1. Zn2SnSiO6 (R3, no. 146): rigid-ion Morse (force field) VRH shear modulus G 67.80 GPa, E_VRH 178.1 GPa, elastic constant C11 325.7 GPa, elastic constant C12 140.6 GPa, elastic constant C13 67.88 GPa, elastic constant C33 256.0 GPa
2. Cu2PtNi (Cmmm, no. 65): EAM (force field) VRH shear modulus G 60.76 GPa, E_VRH 163.6 GPa, VRH Poisson's ratio 0.346, polycrystalline longitudinal elastic wave velocity vl 4.379 km s⁻¹, S-wave velocity of the polycrystalline material 2.123 km s⁻¹, θD from elastic constants 312.6 K
3. CdZnS2 (P3m1, no. 156): PET-OMAD-S (machine-learned potential) VRH shear modulus G 22.96 GPa, E_VRH 61.72 GPa, elastic constant C11 93.84 GPa, elastic constant C12 50.88 GPa, elastic constant C13 46.12 GPa, elastic constant C33 124.3 GPa
4. cubic strontium zirconate (Pm-3m, no. 221): LAK VRH shear modulus G 95.25 GPa, E_VRH 239.2 GPa, elastic constant C11 330.0 GPa, elastic constant C12 79.49 GPa, elastic constant C44 79.21 GPa; vs lab value: SrZrO3 (perovskite, Pnma): Young's modulus 170 GPa
5. YGaAl2O6 (R32, no. 155), R3 chemical order, 75% hetero-pairs: MACE-MPA-0 (machine-learned potential) VRH shear modulus G 80.26 GPa, E_VRH 210.7 GPa, largest normal-mode wavenumber at the simulation cell's Brillouin-zone center 703.5 1/cm, total energy with respect to the R3 configuration with 100% unlike-atom pairs 3.870 meV atom⁻¹, VRH Poisson's ratio 0.313, polycrystalline longitudinal elastic wave velocity vl 7.750 km s⁻¹
6. SrCaO2 (R-3m, no. 166): SevenNet-l3i5 (machine-learned potential) VRH shear modulus G 58.79 GPa, E_VRH 144.9 GPa, elastic constant C11 165.3 GPa, elastic constant C12 52.44 GPa, elastic constant C13 51.41 GPa, elastic constant C33 170.7 GPa
7. Pt2Ni2SiGe3 (Pm, no. 6): PET-OMat-S (machine-learned potential) VRH shear modulus G 52.53 GPa, E_VRH 140.2 GPa, VRH Poisson's ratio 0.335, polycrystalline longitudinal elastic wave velocity vl 4.490 km s⁻¹, S-wave velocity of the polycrystalline material 2.238 km s⁻¹, θD from elastic constants 303.8 K
8. wurtzite GaP (P63mc): BLYP VRH shear modulus G 48.83 GPa, E_VRH 117.0 GPa, elastic constant C11 135.9 GPa, elastic constant C12 35.99 GPa, elastic constant C13 20.67 GPa; vs lab value: GaP (F-43m): shear modulus 56.5 GPa, Young's modulus 142 GPa